Cd2Zn4S3Te3 [P3m1], Hg substituting for Cd (next to 3 S and 1 Te), 1 in 8
functional: r2SCAN-L
remark: doubtful: it includes the strain energy of another functional's geometry
substitution energy: 1.2 eV